Ni2GeO4 [Fd-3m]; r2SCAN+U; formation enthalpy: -1.59 eV per atom
Nb2SbS2 [P2_1/m]; r2SCAN meta-GGA; formation enthalpy: -0.92 eV per atom